According to DFT-r2SCAN, B6Cr2Y [Immm] has a modulus of rigidity (G) of 186 GPa, an E-modulus of 428 GPa, a negative ratio of transverse to axial strain of 0.15, a D_calc of 5.17 g/cm^3, a bulk modulus under hydrostatic loading of 203 GPa and a universal anisotropy of 0.24.
At the DFT-r2SCAN level, Au2La3Pt7 [R-3m] shows an occupation n_5d per Au atom of 9.6 and an occupied Au 5d band centre relative to E_F of -4.85 eV.
At the DFT-r2SCAN level, MoNa2O6Pa [C2/m] shows a Mo NQCC (absolute value) of 1.27 MHz and a highest NQR transition frequency for Mo of 0.359 MHz.
According to r2SCAN+rVV10 shifted to the HSE06 gap, C12H18Cd3N12O2S4 [P-1] has an E_onset (direct absorption, α = 1/μm) of 4.72 eV, a calculated E_onset − E_g of 0.07 eV, an E_onset (direct absorption, α = 10/μm) of 5.14 eV, an α at 589 nm (direct transitions only) of 0.00 per μm and a theoretical maximum power conversion efficiency of a 0.5 μm thick solar cell from direct absorption of 0.0 %.
At the DFT-r2SCAN level, La3Co2Ge7 [Cmmm] shows a d(log moment)/d(log volume) of 6.83 and a bulk modulus under hydrostatic loading of 89.9 GPa.
At the DFT-r2SCAN level, Ca2Ge5Ni3 [Ibam] shows a width of the energy range where the principal components of Re ε differ in sign of 0.00 eV and an average interband dielectric loss factor ε″ over the 800–2500 nm band of 39.
At the DFT-r2SCAN level, Au4CuMg [C2/m] shows an avg. Bader vol. (Mg) of 5.4 Å3, an avg. Bader vol. (Cu) of 11.9 Å3 and an avg. Bader vol. (Au) of 20.4 Å3.
According to r2SCAN shifted to the HSE06 gap, C2KLuO6 [C2/c] has a static index of refraction (electronic only) of 1.65, an electronic dielectric constant of 2.73, a n at 589 nm of 1.67, a birefringence Δn at long wavelengths of 0.120, a birefringence at 589 nm of 0.125 and an Abbe no. of 63.